DFT results

PbGeCTe (P3m1) by rev-vdW-DF2 => enthalpy of formation 0.3 eV/atom
BeReN$_2$ (P6$_3$/mmc, No. 194) by MACE-MPA-0 (machine-learned potential) => enthalpy of formation -0.1 eV/atom
PbSnO$_3$ (Amm2, No. 38) by r2SCAN+rVV10 (remark: doubtful: it includes the strain energy of another functional's geometry) => enthalpy of formation -1.7 eV/atom
RbO (F$\bar{4}$3m, No. 216) by DFT-r2SCAN (remark: doubtful) => enthalpy of formation -0.3 eV/atom; vs measured: Rb2O2 (Immm): formation enthalpy = -478.66 kJ/mol (298 K)
Li$_2$TaNbO$_6$ (R$\bar{3}$, No. 148) by DFT-PBE (remark: doubtful: it includes the strain energy of another functional's geometry) => enthalpy of formation -2.6 eV/atom
Au3PTe4 (I-42m) by DFT-r2SCAN => enthalpy of formation 0.1 eV/atom
SiTeI$_2$ (C2/m, No. 12) by PET-OMAD-S (machine-learned potential) (remark: doubtful: it includes the strain energy of another functional's geometry) => enthalpy of formation 0.0 eV/atom
Mg$_4$Sb$_2$BrCl (P2/m, No. 10) by DFT-PBE (remark: doubtful: the cells may differ in a second way, such as a distortion that only some of them made, so their differences needn't come from the stated change) => enthalpy of formation -0.8 eV/atom